DFT results

| formula | functional | remark | energy of N in the substitutional position above its ground-state configuration there [eV] | excess energy of N on an interstitial site over the most favorable N configuration there [eV] |
|---|---|---|---|---|
| N diffusion along the Σ7 (0001) twist grain boundary in hcp Ru | GGA-PBEsol | the same calculation in r2SCAN missed its lab check | 1.78 | 0.00 |